DFT results

At the DD-PBE0 level, low-density amorphous InGaZnO4 (4.75 g/cm³) with one O atom replaced by F (O site with initial bond lengths O–Zn 1.95, 2.00, 2.05 Å and O–In 2.06 Å, Fermi level at the CBM, chemical potentials from ½F2 and ½O2) (remark: a learned potential made the glass; not checked against measurements; one site in one model) shows a formation energy at charge +1 of -0.48 eV and a formation energy at charge -1 of 0.20 eV.
At the HSE06 at r²SCAN's lattice level, the N_Si–C_Si pair in c-silicon (charge 0, C3v symmetry, local vibrational mode: the highest of 2, 2-fold degenerate) shows a vibrational wavenumber in the harmonic approximation using a cell with 64 sites and a single k point of 735 1/cm.
At the r²SCAN+rVV10 level, the reaction Si-O + H2S → Si-SH + H-O of one molecule with one Si-O bond in a-SiO2 (at one 1.64 Å bond picked for a low product, with the attacked Si bonded to 4 O, and the leaving O to 2 Si at an angle of 128° to the bond, with the molecule beside it, before it reacts) (remark: a learned potential made the glass) shows a Si(attacked)–O(leaving) distance of 1.64 Å, a d(Si–S) between the attacked atom and the S from the molecule of 4.49 Å, a distance d(S–H) between the molecule's S and the H being transferred of 1.34 Å and a separation between the departing oxygen and the hydrogen being transferred of 2.33 Å.
According to rev-vdW-DF2//r²SCAN+rVV10, an inhibitor layer of pyridine (bound by pyridine → pyridine*) on amorphous HfO2 with 6.7 OH per nm² (1.19 nm² cell) (remark: r2SCAN+rVV10 missed its lab check on layers' densities and losses; one patch of a glass that a learned potential made; this layer may not form) has a differential adsorption reaction energy per molecule, 0 → 0.8 molecules/nm² (negative = exothermic) of -1.19 eV.
According to rev-vdW-DF2//r²SCAN+rVV10, the reaction WF4* → WF3* + F* (further dissociation; following WF6 → WF5* + F* and then WF5* → WF4* + F*; the grafted W is bonded to four Mo of the surface) on pristine Mo(110) surface (slab model with a 1.12 nm² lateral cell) (remark: not checked against measurements) has a reaction energy, E(products) − E(reactants) of 0.26 eV and a reaction energy to the product at the most stable site found of -0.10 eV.
According to DFT-r2SCAN, Ti at the Σ7 (0001) twist grain boundary in hcp Ru (substituting for Ru 1.1 Å from the boundary plane, one solute atom per 1.33 nm²) (remark: this method missed its lab check) has an energy of the segregated solute minus that of the solute on a substitutional site in bulk Ru of -0.33 eV.
According to ωB97M-V//ωB97X-D3(BJ), gaseous Ti(NH2)2 (name: diamidotitanium) (remark: not checked against measurements) has a vertical IP of 6.45 eV, an adiabatic ionisation energy of 6.32 eV, a vertical electron affinity (VEA) of 0.34 eV, an EA_ad of 0.42 eV and an anion VDE of 0.42 eV.